Formula, Space group, Case, Functional, Remark, Result
BaSeBr, Immm, -3% [010] uniaxial strain, DFT (r2SCAN), without LO-TO splitting, highest optical phonon frequency at Γ 272 cm^-1
TaPt2Se4STe, Cm, -, r2SCAN+D3(BJ), -, mean atomic volume 22 A^3/atom